DFT results

Crystal  Space group  Case  Theory  Remark  Result
fluorite-type CoSi2  Fm-3m  Sn substituting for Co, 1 in 8  r2SCAN  -  density of states within about 0.4 eV of the Fermi level 0.201 states/eV per atom
NbWCl8  C2  -  r2SCAN+rVV10  -  density of states within about 0.4 eV of the Fermi level 0.377 states/eV per atom
Sr4MoVO8  Cmmm  -  r2SCAN  -  density of states within about 0.4 eV of the Fermi level 0.226 states/eV per atom; spin polarisation near the Fermi level 83.82 %; largest spin moment on one atom 1.251 μB
Ta10Nb  C2/m  -  rev-vdW-DF2  -  density of states within about 0.4 eV of the Fermi level 1.340 states/eV per atom
Fe3Ge  Pm-3m  Ru_Fe defect, substituted fraction x = 1/24  vdW-DF-cx  -  density of states within about 0.4 eV of the Fermi level 0.920 states/eV per atom; spin polarisation near the Fermi level -49.34 %; largest spin moment on one atom 2.265 μB
PtAg15  P-6m2  V_Ag[0] defect (site 2 of 5), supercell size: 32 atoms  r2SCAN  -  density of states within about 0.4 eV of the Fermi level 0.287 states/eV per atom
B2 NiMn  -  Bi_Ni defect, doped with 25% bismuth  HSE06  doubtful  density of states within about 0.4 eV of the Fermi level 0.147 states/eV per atom; spin polarisation near the Fermi level 68.53 %; net spin moment of the cell 19 μB; largest spin moment on one atom 4.253 μB
CaMg6Zn6  P6/mmm  -  GAM  -  density of states within about 0.4 eV of the Fermi level 0.306 states/eV per atom
Pd6AuIn5  Immm  -  vdW-DF2  -  density of states within about 0.4 eV of the Fermi level 0.373 states/eV per atom
ZrCo4Au  F-43m  -  r2SCAN  -  density of states within about 0.4 eV of the Fermi level 0.992 states/eV per atom; spin polarisation near the Fermi level -55.74 %; largest spin moment on one atom 1.819 μB
Nb3CN2  R32  Ta_Nb defect (site 1 of 2), substituted fraction x = 1/24  r2SCAN+SOC  -  density of states within about 0.4 eV of the Fermi level 0.350 states/eV per atom
Ca4Ag3Ge  R-3m  neutral Ge-on-Ca antisite (8-fold site), 32-atom cell  HSE12s  -  density of states within about 0.4 eV of the Fermi level 0.336 states/eV per atom